Simulation summary

Compound, Space group, System, Theory, Remark, Result, measured
V3Rh2Pt3 intermetallic, "Pm, monoclinic", -, PBEsol, -, average DOS within approximately ±0.4 eV of the Fermi level 0.981 states/eV per atom; V3Rh5–V3Pt5 mixing energy (Amm2 endmembers as reference) -36.82 meV per atom, -
MgSc6Sn intermetallic, "P-6m2, hexagonal", -, HSE06, -, E_form -0.2 eV atom⁻¹, -
IrRh2CoO8 (iridium rhodium cobalt oxide), "Cmmm, orthorhombic", "neutral O vacancy defect (Vac_O) (next to 1 Co and 2 Rh), cell size N_atoms = 24", PBEsol, -, mean radial displacement of the defect's first coordination shell (positive outward) -0.015 Å; largest displacement of a host atom 0.065 Å, -
CdS, R3m, -, HSE06, -, calculated min. direct gap 2.161 eV, CdS (P63mc): band gap 2.42 eV (bulk)
MgZr, P4/nmm, -, HSE06, doubtful: it includes the strain energy of another functional's geometry, E_form 0.0 eV atom⁻¹, -
Nb5Ga3 intermetallic, -, "(101) film, ~11 Å thick, outermost Nb replaced by Ta", HSE06, -, average DOS within approximately ±0.2 eV of the Fermi level 0.615 states/eV per atom, -
MnFeCoPd, P4mm, -, r2SCAN, doubtful: it relaxed to a cell whose proportions differ from the given one's by over 8%, E_form -0.1 eV atom⁻¹, -
Ba3Mg2In7 intermetallic, "C2/m, monoclinic", "neutral Mg vacancy defect (Vac_Mg), 36-site supercell, all Δμ = 0 relative to the elemental phases", HSE06, doubtful: it includes the strain energy of another functional's geometry, formation energy E_f 0.6 eV, -